As2S4Sr (P1, No. 1) | DFT-r2SCAN | isotropic shear modulus μ (Hill approximation) 9.45 GPa | Young's modulus (Voigt–Reuss–Hill average) 24.83 GPa | Poisson's ratio from the Hill-averaged bulk and shear moduli 0.314 | longitudinal wave speed c_L in a polycrystal 3.255 km/s | polycrystalline transverse sound velocity 1.696 km/s | Debye temperature from elastic constants 189.7 K
Ga4S3SeTe2 (Cm, No. 8) | PET-MAD-S 1.6 (machine-learned potential) | isotropic shear modulus μ (Hill approximation) 20.96 GPa | Young's modulus (Voigt–Reuss–Hill average) 50.73 GPa | maximum zone-centre phonon frequency ω_max of the modelled cell 363.3 1/cm | enthalpy of mixing ΔH_mix from the I41md end members Ga2Se2Te and Ga2S2Te 0.996 meV per atom | Poisson's ratio from the Hill-averaged bulk and shear moduli 0.210 | longitudinal wave speed c_L in a polycrystal 3.596 km/s